[r2SCAN] SrCa(O2)2 (C2): electron mass (at 25° from c) = 0.57 m_e, electron mass (along b) = 3.4 m_e, electron mass (at 25° from the normal to the bc plane) = 5.2 m_e
[r2SCAN] Cr2GeVS6 (R3): electron mass (in the ab plane) = 1.1 m_e, electron mass (along c) = 0.69 m_e
[r2SCAN+rVV10] PdPtCl₆ (C2/m): electron mass (along c) = 0.74 m_e, electron mass (along b) = 3.8 m_e
[r2SCAN] SrRuF₅ (C2/c): electron mass (along b) = 22 m_e, electron mass (along a) = 25 m_e
[r2SCAN] ScAsO₃ (R3m): electron mass (in the ab plane) = 1.1 m_e, electron mass (along c) = 2.2 m_e
[r2SCAN] CuSbOSe (Aem2): electron mass (along c) = 0.30 m_e, electron mass (along b) = 0.33 m_e, electron mass (along a) = 0.70 m_e
[r2SCAN] TlScCr2O8 (P-3m1): electron mass (in the ab plane) = 1.4 m_e, electron mass (along c) = 25 m_e
[r2SCAN+rVV10] KNa3Ag2Sb2 (Pm): electron mass (along b) = 0.19 m_e, electron mass (at 8° from the normal to the ab plane) = 0.33 m_e, electron mass (at 8° from a) = 0.68 m_e
[r2SCAN+rVV10] NiBSe₃ (C2/m): electron mass (at 3° from a) = 0.36 m_e, electron mass (along b) = 0.40 m_e, electron mass (at 3° from the normal to the ab plane) = 0.98 m_e
[r2SCAN] Ca5Cu6O12 (P2/c): electron mass (at 4° from c) = 0.54 m_e, electron mass (at 4° from the normal to the bc plane) = 9.7 m_e, electron mass (along b) = 31 m_e
[r2SCAN+rVV10] C₂₀H₁₀Cl₂N₂O₂ (P1̄): electron mass (at 3° from b) = 1.4 m_e, electron mass (at 4° from a) = 3.7 m_e, electron mass (normal to the ab plane) = 25 m_e
[r2SCAN+rVV10] huangite CaAl₆(SO₄)₄(OH)₁₂: electron mass (in the ab plane) = 0.51 m_e, electron mass (along c) = 0.53 m_e
[r2SCAN+rVV10] ZrPoO (P4/nmm): electron mass (in the ab plane) = 1.0 m_e, electron mass (along c) = 3.5 m_e
[r2SCAN] LiMnPuO₆ (P3̄1c): electron mass (in the ab plane) = 5.9 m_e, electron mass (along c) = 19 m_e
[r2SCAN+U] ZnNiMoO(PO₄)₂ (Pnma): electron mass (along b) = 5.9 m_e
[r2SCAN+U] CoAsO₂Cl (P2₁/m): electron mass (at 4° from the normal to the ab plane) = 18 m_e, electron mass (along b) = 40 m_e
[r2SCAN+rVV10] C₂₄H₃₀Ho₂O₁₈P₆ (P1̄): electron mass (at 8° from a) = 1.4 m_e, electron mass (at 18° from the normal to the ac plane) = 4.1 m_e
[r2SCAN+U] CaCrTi(PO₄)₃ (R3c): electron mass (in the ab plane) = 19 m_e, electron mass (along c) = 15 m_e
[r2SCAN+rVV10] Cs₆Au₂H₃Cl (C2/m): electron mass (along b) = 0.41 m_e, electron mass (at 7° from c) = 0.58 m_e, electron mass (at 7° from the normal to the bc plane) = 1.4 m_e
[r2SCAN+rVV10] Ba4Tb2Cd3S10 (Cmc21): electron mass (along a) = 0.31 m_e, electron mass (along c) = 0.57 m_e, electron mass (along b) = 1.2 m_e
[r2SCAN] Ca₃Mn₂N₄ (Pnna): electron mass (along b) = 8.5 m_e, electron mass (along c) = 11 m_e, electron mass (along a) = 16 m_e
[r2SCAN+U] Ag₂Co₃(P₂O₇)₂ (P1̄): electron mass (at 8° from [110]) = 0.57 m_e, electron mass (at 20° from [1−10]) = 0.62 m_e, electron mass (normal to the ab plane) = 7.1 m_e
[r2SCAN+rVV10] K₂AuAt (P2₁/m): electron mass (along b) = 0.28 m_e, electron mass (at 2° from a) = 0.62 m_e, electron mass (at 2° from the normal to the ab plane) = 4.6 m_e
[r2SCAN] Dy₂(SO₃)₂(SO₄)·2H₂O (C2/c): electron mass (along c) = 1.5 m_e, electron mass (along b) = 2.7 m_e, electron mass (normal to the bc plane) = 16 m_e